CaO4SnSr (#63) / DFT-PBEsol (remark: doubtful: the cell and its end members may not have kept one structure) / ΔE_mix vs. I4/mmm Sr2SnO4 and I4/mmm Ca2SnO4: 9.422 meV atom⁻¹